Calculations on Ti2Al (P63/mmc) with PET-OMAD-S (machine-learned potential) yield a bulk modulus of 106 GPa.
Calculations on MgPbSe3Zn (P3m1, trigonal) with DFT (r2SCAN) yield a formation energy of -0.87 eV per atom.
With optB86b-vdW, we obtain for S6Se2Sn3W (P3m1, trigonal) (remark: doubtful: it includes the strain energy of another functional's geometry) a formation energy of -0.44 eV per atom.
Calculations on PtRhB2 (I-4m2) (at 1.5 GPa) with DFT (r2SCAN) yield a volume of 13.3 Å³ per atom.
With MACE-MPA-0 (machine-learned potential), we obtain for Ti2Y (R-3m, rhombohedral) (remark: without LO-TO splitting) a highest zone-center phonon frequency of 252 cm⁻¹.
With DFT (r2SCAN), we obtain for RhV (Pm-3m, cubic) a net magnetic moment of 0.98 μB per atom.
Calculations on Ge3Ru4SiSr2 (Amm2, orthorhombic) with DFT (PBEsol) (remark: doubtful: it relaxed to a cell whose proportions differ from the given one's by over 8%) yield a longitudinal speed of sound in a polycrystal of 4.784 km/s, a transverse speed of sound in a polycrystal of 2.819 km/s and an elastic Debye temperature of 351.7 K.
Calculations on IrPS (P2_13, cubic) (+1.2% strain applied along the [001] axis) with DFT (PBEsol) yield a lowest optical phonon at the zone centre (negative if imaginary) of 137.1 cm⁻¹.
Calculations on K2Al2P2S (C2/m) with EV93 yield a calculated smallest direct gap of 2.534 eV.
With MACE-MPA-0 (machine-learned potential), we obtain for C3Nb3W (R3m, rhombohedral) a shear modulus (Hill average) of 94.21 GPa, a Young's modulus (Hill average) of 253.3 GPa, an elastic constant C11 of 447.3 GPa, an elastic constant C12 of 185.6 GPa, an elastic constant C13 of 189.6 GPa and an elastic constant C33 of 420.2 GPa.
With SCAN+rVV10, we obtain for Al2Se5 (C2/m, monoclinic) (-2% strain applied along the [010] axis) a volume of 24.8 Å³ per atom.
Calculations on Ge4Ni2TaTi (P4mm, tetragonal) (at a pressure of 10 GPa) with PET-OMat-S (machine-learned potential) yield a lowest optical phonon at the zone centre (negative if imaginary) of 95.84 cm⁻¹.